Calculated properties

r2SCAN+rVV10 gives a single S adatom on bare ZrN(100) (remark: this method missed its lab check on barriers; the program warned about an electronic state) an adatom migration barrier for hopping in the most favorable direction of 0.225 eV.

rev-vdW-DF2 predicts that a single Na adatom on monolayer 1T-HfS2 (remark: the same calculation in r2SCAN+rVV10 missed its lab check on barriers) has an adatom migration barrier for hopping in the most favorable direction of 0.123 eV.